First-principles data

Compound; Symmetry; System; Method; Remark; Ionization potential (IP) [eV]
SrGeN2; P2_1/c; (001) facet, t_film = 13.1 Å; r²SCAN+SOC; -; 3.33
InGa3AlSb5; Cm; (010) surface, 8.8 Å film; DFT-r2SCAN; -; 4.84
Ba4P2O; Cmce; (110) facet, t_film = 6.5 Å; vdW-DF-C09; -; 1.73
CuNiO2; C2/m; (100) facet, t_film = 12.1 Å; DFT-r2SCAN; doubtful; 5.01
vanadium(III) oxyfluoride (VOF); P4_12_12; (001) facet, t_film = 6.1 Å; r²SCAN+D3(BJ)-ATM; -; 4.15
HgSbTeI; Cm; (010) facet, t_film = 10.6 Å; revTPSS; -; 4.88
Rb2ZrBr6; -; (111) surface slab, thickness ≈ 12 Å, indices referred to the ordered cell, Tl substituted for the outermost Rb; DFT-HSE06; -; 7.57
InGaAl3P5; R3m; (11-20) facet, t_film = 5.9 Å; LAK; -; 5.82
Bi2Sb2Te3Se3; -; sheet; r²SCAN+D3(BJ); doubtful; 5.43
RbSr2TaO5; Immm; (010) facet, t_film = 9.4 Å; DFT-PBEsol; -; 4.84
Al3AsSb2; I-4m2; (100) surface, 6.4 Å film; TASK; -; 5.16
Bi2S2Se; R-3m; 2D sheet, N = 2 layers; r²SCAN+D3(BJ); -; 6.38